VNbBiTaLi$_4$O$_{12}$ (space group R3, No. 146) was studied in r2SCAN, where its calculated energy band gap equals 1.96 eV.
Within r2SCAN, a (11-20)-oriented Al$_2$SbP surface (space group R3m, No. 160) (4.1 Å thin film) is found to have a calculated energy band gap of 2.13 eV.
a (11-20)-oriented GaInSbAs surface (space group R3m, No. 160) (6.5 Å thin film) was studied in PBEsol, where its calculated energy band gap equals 0.17 eV.
Within PBE, the (110) surface of Sn2F3I (space group Cmcm) (12.2 Å film) is found to have a calculated energy band gap of 2.71 eV.